DFT results

r²SCAN run on Cd3BiNAs2 (space group P-6m2) finished: density of electronic states g(E) within roughly 0.2 eV on either side of the Fermi level = 0.164 states/eV per atom
PBE+D3(BJ) run on titanium(IV) selenide (space group P-3m1), on the lattice of SnSe2 (remark: doubtful) finished: density of electronic states g(E) within roughly 0.2 eV on either side of the Fermi level = 0.296 states/eV per atom
PBE run on ZrSnSe4, sheet finished: density of electronic states g(E) within roughly 0.2 eV on either side of the Fermi level = 0.199 states/eV per atom
PBEsol+SOC run on Nb4AsP3 (space group C2) (remark: doubtful) finished: density of electronic states g(E) within roughly 0.2 eV on either side of the Fermi level = 0.127 states/eV per atom
PBE+D3(BJ) run on HfZrTiTe6 (space group R3) finished: density of electronic states g(E) within roughly 0.2 eV on either side of the Fermi level = 0.396 states/eV per atom
PBE run on GeWS3Se (space group P3m1), at 3 GPa finished: density of electronic states g(E) within roughly 0.2 eV on either side of the Fermi level = 0.321 states/eV per atom
PBEsol run on Co2ZrSi6 (space group Immm) finished: density of electronic states g(E) within roughly 0.2 eV on either side of the Fermi level = 0.230 states/eV per atom
SCAN run on δ-titanium dihydride, +1.2% uniaxial strain along [111] finished: density of electronic states g(E) within roughly 0.2 eV on either side of the Fermi level = 0.506 states/eV per atom, average band velocity magnitude at E_F = 1.948 10⁵ m/s, strain energy = -0.638 meV/atom, stress along the uniaxial loading direction (positive for tension) = -1.280 GPa
r²SCAN run on HfWSiC (space group Pmmm) finished: density of electronic states g(E) within roughly 0.2 eV on either side of the Fermi level = 0.512 states/eV per atom
LAK run on Ge2Si3C3Sn2 (space group R3m) finished: density of electronic states g(E) within roughly 0.2 eV on either side of the Fermi level = 0.142 states/eV per atom
PBEsol run on Fe5Pt3Ni2 (space group P4/mmm), +1.5% uniaxial strain along [100], other dimensions held finished: density of electronic states g(E) within roughly 0.2 eV on either side of the Fermi level = 0.723 states/eV per atom, degree of spin polarisation around E_F = -48.75 %, highest spin magnetic moment among all atomic sites = 2.795 μB, strain energy = 3.188 meV/atom, stress along the uniaxial loading direction (positive for tension) = 5.648 GPa
LDA run on Re2SSeTe2 (space group P3m1), on the lattice of W2SSeTe2 finished: density of electronic states g(E) within roughly 0.2 eV on either side of the Fermi level = 0.935 states/eV per atom, highest spin magnetic moment among all atomic sites = 0.000 μB
PBEsol run on RuCo (space group Cm), -4.5% uniaxial strain along [001] finished: density of electronic states g(E) within roughly 0.2 eV on either side of the Fermi level = 1.291 states/eV per atom, degree of spin polarisation around E_F = 0.13 %, highest spin magnetic moment among all atomic sites = 0.581 μB, strain energy = 40.92 meV/atom, stress along the uniaxial loading direction (positive for tension) = -25.54 GPa
PBE run on In2PSb (space group Cm), -1.5% biaxial strain in the (001) plane finished: density of electronic states g(E) within roughly 0.2 eV on either side of the Fermi level = 0.399 states/eV per atom
revPBE run on Ag3Cu3Sn2 (space group Pm), +1.5% biaxial strain in the (001) plane finished: density of electronic states g(E) within roughly 0.2 eV on either side of the Fermi level = 0.302 states/eV per atom, average in-plane stress (σ_xx + σ_yy)/2 (tensile > 0) = 2.012 GPa
r²SCAN run on LuTiSeO6 (space group P312), at 12 GPa (remark: doubtful: the average over energy may be far from the value at the Fermi level itself, and can even change the other way) finished: density of electronic states g(E) within roughly 0.2 eV on either side of the Fermi level = 0.455 states/eV per atom